When P substituting for O (site 1 of 4) in K3V5O14 (space group P31m) (1 in 28) is calculated with r²SCAN+D3(BJ), the net spin moment of the cell is 1 μB and the largest spin moment on one atom is 0.485 μB.

We ran HISS on the (001) facet of tetragonal VPd intermetallic (space group No. 129) (film thickness 17.8 Å) and found that its density of states within about 0.2 eV of the Fermi level is 0.784 states/eV per atom.

We ran HSE12s+SOC on YScRuAg (space group P4mm) and found that its density of states within about 0.2 eV of the Fermi level is 0.423 states/eV per atom.

We ran r²SCAN on trigonal titanium tantalum tungsten nitride TiTa2WN4 (space group No. 156) and found that its volume is 10 Å³/atom.

When Zr2Ni2Sb (space group P4/mbm) is calculated with AM05 (remark: doubtful: it includes the strain energy of another functional's geometry), the energy of formation is -0.6 eV/atom.

We ran r²SCAN+rVV10 on hexagonal N2SeZr2 (10-11) (space group No. 194) (film thickness 6.1 Å) and found that its computed band gap is 1.1 eV.

When Fe substituting for Co (site 3 of 3) in RuCo6 (space group R-3m) (16.7% Fe) is calculated with r²SCAN, the density of states within about 0.4 eV of the Fermi level is 0.859 states/eV per atom, the spin polarisation near the Fermi level is -45.75 %, the net spin moment of the cell is 12.93 μB and the largest spin moment on one atom is 2.901 μB.

We ran vdW-DF3-opt2 on orthorhombic ordered Rb0.5Li0.5Br (100) (space group No. 71) (film thickness 10.7 Å) and found that its ionization energy is 6.0 eV.